First-principles data

## Na2V2OS2 in I4/mmm, transition: Néel
r²SCAN linear response results
Curie-Weiss temperature from linear response: -1018 K
spin-wave bandwidth (linear response): 226 meV
magnon velocity vm calculated by the linear-response method: 57.1 km s⁻¹

## Ca4Sb2Te in I-42d
r²SCAN+rVV10 results
density: 4.20 g cm⁻³
signed distance to the hull of all other phases (positive above): -21 meV atom⁻¹
atomization energy per atom: 3.86 eV per atom

## Sn2TcO6 in P42/mnm
DFT-r2SCAN results
V/N: 12 Å^3/atom

## CsCoF4 in P4/mmm
r²SCAN+U fit to orders results
width of the magnon spectrum from mapping the energies of magnetic orders onto a spin model: 62 meV
Curie-Weiss temperature from energy mapping: -508 K
spin-wave velocity vsw from exchange constants fitted to different magnetic orders: 25.8 km s⁻¹
mean-field Néel temperature T_N from energy mapping: 481 K